First-principles data

DFT-r2SCAN predicts that La3Se2F2 (R-3m) has a volume of 23.4 Å³ per atom.
G0W0 from r2SCAN (with r2SCAN's spin-orbit coupling added) gives BeCdO2 (I-42d) a computed least direct gap by G0W0 with spin-orbit coupling of 3.49 eV and a computed excess of the least direct gap over the band gap by G0W0 with spin-orbit coupling of 0.12 eV.